Calculated properties

r²SCAN run on SrMg2S3 (P-3m1) finished: valence-band separation E_v1 − E_v2 = 0.13 eV
r²SCAN run on Y4O4Te3 (Amm2) finished: dE_g/dP = 9.5 meV/GPa, computed band gap volume deformation potential = -0.78 eV, computed slope of the minimum direct gap vs. ln(V/V_0) = -0.94 eV, bulk modulus of elasticity = 82.9 GPa
r²SCAN+U run on TiLiNa2Cl6 (P1) finished: energy above hull (E_hull) = 13 meV per atom, density = 2.31 g cm⁻³
r²SCAN run on SnRhLa3 (Amm2) finished: orbital-resolved DOS at E_F for La 5d (eV⁻¹ per La atom) = 0.60, orbital-resolved DOS at E_F for La 4f (eV⁻¹ per La atom) = 0.060, orbital-resolved DOS at E_F for Rh 4d (eV⁻¹ per Rh atom) = 0.15, orbital-resolved DOS at E_F for Sn 5s (eV⁻¹ per Sn atom) = 0.011, orbital-resolved DOS at E_F for Sn 5p (eV⁻¹ per Sn atom) = 0.18